DFT results

HSE06 on r²SCAN geometries gives an O atom (bonded to 2 Ga and 1 Zn; 2.71 Å from the defect) at interstitial H (charge -1; as H on metal; nearest metals Ga at 1.6 Å, In at 2.1 Å, Zn at 2.6 Å, Zn at 3.2 Å and Zn at 3.3 Å) in amorphous phase of InGaZnO4 (3 K/ps quench) (remark: such values missed their lab check; a learned potential made the glass; usually not the lowest form at this charge; includes a lasting rearrangement of the glass) a quadrupole coupling C_Q of ¹⁷O of 5.37 MHz.

PBEsol predicts that the band of the O-H stretch of OH bonded to Si (2 modes per cell) at the reacting site before the step O-H* + GaMe3 → O-GaMe2* + CH4 on alpha-cristobalite SiO2 (101) surface carrying 4.9 × 10¹⁴ single silanols/cm² (1.6 nm² cell) has a mean length of the stretching bonds of 0.979 Å.